{"compound": "0.5 ML O(3-fold hollow)/Mo(110)-(2×1)", "system": "S atom (in C4H9S; bonded to C, and to 3 Mo of the surface) of reacted BuSH (split into C4H9S (on Mo) and H (on Mo)), coverage 0.89 per nm²", "method": "r2SCAN ΔSCF on r2SCAN+rVV10 geometries", "remark": "not checked against measurements; other products may be lower", "core-level S 2p3/2 binding-energy shift (relative to S bonded to H and C in gaseous BuSH, after adding the adsorbate-free surface's work function) [eV]": -1.69, "initial-state part of the S 2p3/2 shift (relative to S bonded to H and C in gaseous BuSH, after adding the adsorbate-free surface's work function) [eV]": 1.87, "final-state (screening) part of the S 2p3/2 shift (relative to S bonded to H and C in gaseous BuSH, after adding the adsorbate-free surface's work function) [eV]": -3.56}
{"compound": "Ir(111), with a quarter layer of O in fcc hollows (2×2)", "system": "S atom (in F2S; bonded to 2 F, and to O and Ir of the surface) of reacted SF4 (split into F2OS (with O from the slab, on Ir) and 2 × F (on Ir)), coverage 0.98 per nm²", "method": "PBEsol ΔSCF on r2SCAN+rVV10 geometries", "remark": "not checked against measurements; other products may be lower", "S 2p3/2 CLS relative to S coordinated to 4 F in an isolated SF4 molecule, with the pre-adsorption surface work function added [eV]": -4.08}
{"compound": "hydroxyl-covered monoclinic HfO2(-111) with OH densities of 2.3 nm⁻² (terminal) and 2.3 nm⁻² (bridging)", "system": "S atom (bonded to 3 O and C) of intact adsorbed MeSO3H, coverage 0.76 per nm²", "method": "r2SCAN ΔSCF on r2SCAN+rVV10 geometries", "remark": "not checked against measurements; at best metastable, as a reacted form is lower", "ΔBE(S 2p3/2) vs. S bonded to 3 O and C in CH3SO3H(g) [eV]": 0.26, "initial-state part of the S 2p3/2 shift (relative to S bonded to 3 O and C in gaseous MeSO3H) [eV]": 1.71, "final-state (screening) part of the S 2p3/2 shift (relative to S bonded to 3 O and C in gaseous MeSO3H) [eV]": -1.45}
{"compound": "Si(100)-(2×1), with one H on each dimer atom", "system": "S atom (in F2S; bonded to 2 F, and to 2 Si of the surface) of reacted SF4 (split into F2S (on Si) and 2 × F (on Si)), coverage 0.85 per nm²", "method": "r2SCAN ΔSCF on r2SCAN+rVV10 geometries", "remark": "not checked against measurements; other products may be lower; less sure, as electrons probably drifted into a level that the hole pulls down", "EB(S 2p3/2) − EB(S 2p3/2 of S bonded to 4 F in gas-phase SF4) [eV]": -8.37, "core-hole screening part of the S 2p3/2 CLS relative to S coordinated to 4 F in an isolated SF4 molecule [eV]": -3.88}
{"compound": "bare W(110)", "system": "S atom (bonded to H and C, and to 2 W of the surface) of intact adsorbed PhSH, coverage 0.88 per nm²", "method": "RPBE ΔSCF on r2SCAN+rVV10 geometries", "remark": "not checked against measurements; at best metastable, as a reacted form is lower", "core-level S 2p3/2 binding-energy shift (relative to S bonded to H and C in gaseous PhSH, after adding the adsorbate-free surface's work function) [eV]": -0.49}
{"compound": "bare Rh(111) surface", "system": "S atom (bonded to 3 Rh of the surface) of reacted COS (split into CO (on Rh) and S (on Rh)), coverage 1.01 per nm²", "method": "r2SCAN ΔSCF on r2SCAN+rVV10 geometries", "remark": "not checked against measurements; other products may be lower", "BE(S 2p3/2) + Φ(adsorbate-free surface) − BE(S 2p3/2, S bonded to C in COS gas) [eV]": -4.01, "S 2p3/2 XPS shift due to initial-state effects, relative to C-bound S in COS vapor, after adding the work function of the surface without adsorbate [eV]": 0.46, "core-hole screening part of the S 2p3/2 CLS relative to S bonded to C in an isolated COS molecule, with the pre-adsorption surface work function added to the binding energy [eV]": -4.47}
{"compound": "clean C54 TiSi2(001) surface", "system": "S atom (in F3S; bonded to 3 F, and to Si of the surface) of reacted SF6 (split into F3S (on Si) and 3 × F (on Ti)), coverage 0.64 per nm²", "method": "r2SCAN ΔSCF on r2SCAN+rVV10 geometries", "remark": "not checked against measurements; the thin slab distorts; the surface is metastable, as it has a lower form; other products may be lower", "S 2p3/2 CLS relative to S coordinated to 6 F in an isolated SF6 molecule, with the pre-adsorption surface work function added [eV]": -9.78, "initial-state contribution to ΔCEBE(S 2p3/2) w.r.t. S bonded to 6 F in an isolated SF6 molecule, with the work function φ of the adsorbate-free slab added [eV]": -5.71, "screening contribution ΔE_scr to the S 2p3/2 XPS shift from S with 6 F nearest neighbours in SF6 vapour, after adding the surface's pre-adsorption work function [eV]": -4.07}
{"compound": "Ru(0001), with a quarter layer of O in hcp hollows (2×2)", "system": "S atom (bonded to 3 O and C) of intact adsorbed MeSO3H, coverage 0.99 per nm²", "method": "RPBE ΔSCF on r2SCAN+rVV10 geometries", "remark": "not checked against measurements; at best metastable, as a reacted form is lower", "core-level S 2p3/2 binding-energy shift (relative to S bonded to 3 O and C in gaseous MeSO3H, after adding the adsorbate-free surface's work function) [eV]": -1.35}
{"compound": "α-cristobalite SiO2(101) surface with 4.9 single silanol groups per nm²", "system": "S atom (in Cl2HHfS; bonded to H and Hf; accepting an H bond from O) of the adsorbed product of the step O-HfCl3* + H2S → O-HfCl2(SH)* + HCl (earlier: HfCl4 binds at O-H and loses Cl as HCl), coverage 0.61 per nm²", "method": "HSE06 ΔSCF on r2SCAN+rVV10 geometries", "remark": "not checked against measurements; the product may have lower forms", "EB(S 2p3/2) − EB(S 2p3/2 of S bonded to 2 H in gas-phase H2S) [eV]": -2.20}
{"compound": "(111) facet of In2O3 in the bixbyite structure, hydroxylated to 3.4 bridging OH per nm²", "system": "S atom (in C2H5S; bonded to C, and to 2 In of the surface) of the adsorbed product of the step OH* + EtSH → SEt* + H2O, coverage 0.56 per nm²", "method": "r2SCAN ΔSCF on r2SCAN+rVV10 geometries", "remark": "not checked against measurements; the product may have lower forms", "S 2p3/2 CLS (ref. S bonded to H and C in EtSH gas) [eV]": -3.05, "initial-state part of the S 2p3/2 shift (relative to S bonded to H and C in gaseous EtSH) [eV]": -0.66, "final-state (screening) part of the S 2p3/2 shift (relative to S bonded to H and C in gaseous EtSH) [eV]": -2.39}
{"compound": "bare Cu(111) surface", "system": "S atom (bonded to 3 Cu of the surface) of adsorbed atomic S, coverage 1.14 per nm²", "method": "RPBE ΔSCF on r2SCAN+rVV10 geometries", "remark": "not checked against measurements", "S 2p3/2 CLS relative to S coordinated to 2 H in an isolated H2S molecule, with the pre-adsorption surface work function added [eV]": -4.80}
{"compound": "clean (010)-oriented NiSi surface (Pnma convention, b shorter than a and c)", "system": "S atom (in SH; bonded to H, and to Si of the surface) of reacted H2S (split into SH (on Si) and H (on Si)), coverage 0.89 per nm²", "method": "PBEsol ΔSCF on r2SCAN+rVV10 geometries", "remark": "not checked against measurements; the thin slab distorts; the surface is metastable, as it has a lower form; other products may be lower", "S 2p3/2 CLS relative to S coordinated to 2 H in an isolated H2S molecule, with the pre-adsorption surface work function added [eV]": -3.37}
{"compound": "bare Co(0001) surface", "system": "S atom (bonded to 3 Co of the surface) of reacted H2S (split into S (on Co) and 2 × H (on Co)), coverage 1.19 per nm²", "method": "RPBE ΔSCF on r2SCAN+rVV10 geometries", "remark": "not checked against measurements; other products may be lower", "S 2p3/2 CLS relative to S coordinated to 2 H in an isolated H2S molecule, with the pre-adsorption surface work function added [eV]": -4.43}
{"compound": "pristine NiAl(110)", "system": "S atom (bonded to 2 H, and to Ni of the surface) of intact adsorbed H2S, coverage 1.08 per nm²", "method": "r2SCAN ΔSCF on r2SCAN+rVV10 geometries", "remark": "not checked against measurements", "S 2p3/2 CLS relative to S coordinated to 2 H in an isolated H2S molecule, with the pre-adsorption surface work function added [eV]": -1.36, "initial-state contribution to ΔCEBE(S 2p3/2) w.r.t. S bonded to 2 H in an isolated H2S molecule, with the work function φ of the adsorbate-free slab added [eV]": 2.13, "screening contribution ΔE_scr to the S 2p3/2 XPS shift from S with 2 H nearest neighbours in H2S vapour, after adding the surface's pre-adsorption work function [eV]": -3.49}
{"compound": "NH2- and NH-covered beta-phase Si3N4(0001) (6.0 and 6.0 per nm², respectively)", "system": "S atom (bonded to N and Si of the surface; accepting an H bond from N) of reacted atomic S (turned into H2NS (with NH2 from the slab, on Si)), coverage 0.67 per nm²", "method": "r2SCAN ΔSCF on r2SCAN+rVV10 geometries", "remark": "not checked against measurements; other products may be lower", "EB(S 2p3/2) − EB(S 2p3/2 of S bonded to 2 H in gas-phase H2S) [eV]": -3.44, "S 2p3/2 initial-state shift vs. S bound to 2 H in H2S(g) [eV]": -1.00, "core-hole screening part of the S 2p3/2 CLS relative to S coordinated to 2 H in an isolated H2S molecule [eV]": -2.44}
{"compound": "(111)-oriented CoSi2 with a bare surface ending in the atomic planes Si, Co, Si", "system": "S atom (in OS; bonded to O, and to Co and Si of the surface) of reacted SOCl2 (split into OS (on Co and Si) and 2 × Cl (on Co and Si)), coverage 0.91 per nm²", "method": "RPBE ΔSCF on r2SCAN+rVV10 geometries", "remark": "not checked against measurements; other products may be lower", "S 2p3/2 binding energy plus the adsorbate-free surface's work function, minus the 2p3/2 binding energy of S bonded to O and 2 Cl in gas-phase SOCl2 [eV]": -6.02}
{"compound": "amorphous Al2O3 with 7.2 OH per nm²", "system": "S atom (bonded to H and C, and to Al of the surface) of intact adsorbed EtSH, coverage 0.90 per nm²", "method": "PBEsol ΔSCF on r2SCAN+rVV10 geometries", "remark": "not checked against measurements; one small patch, and a learned potential made the glass; the surface is metastable, as it has a lower form", "S 2p3/2 CLS (ref. S bonded to H and C in EtSH gas) [eV]": 0.14}
{"compound": "clean m-ZrO2(-111)", "system": "S atom (bonded to H and C, and to Zr of the surface; donating an H bond to O) of intact adsorbed EtSH, coverage 0.75 per nm²", "method": "PBEsol ΔSCF on r2SCAN+rVV10 geometries", "remark": "not checked against measurements", "S 2p3/2 CLS (ref. S bonded to H and C in EtSH gas) [eV]": -0.90}
{"compound": "pristine RuAl(110)", "system": "S atom (in C2H5S; bonded to C, and to 2 Ru of the surface) of reacted EtSH (split into C2H5S (on Ru) and H (on Ru)), coverage 1.00 per nm²", "method": "r2SCAN ΔSCF on r2SCAN+rVV10 geometries", "remark": "not checked against measurements; other products may be lower", "core-level S 2p3/2 binding-energy shift (relative to S bonded to H and C in gaseous EtSH, after adding the adsorbate-free surface's work function) [eV]": -2.19, "initial-state part of the S 2p3/2 shift (relative to S bonded to H and C in gaseous EtSH, after adding the adsorbate-free surface's work function) [eV]": 1.55, "final-state (screening) part of the S 2p3/2 shift (relative to S bonded to H and C in gaseous EtSH, after adding the adsorbate-free surface's work function) [eV]": -3.74}
{"compound": "pristine TiN(100)", "system": "S atom (bonded to 2 H, and to Ti of the surface) of intact adsorbed H2S, coverage 0.86 per nm²", "method": "PBEsol ΔSCF on r2SCAN+rVV10 geometries", "remark": "not checked against measurements", "S 2p3/2 CLS relative to S coordinated to 2 H in an isolated H2S molecule, with the pre-adsorption surface work function added [eV]": -2.73}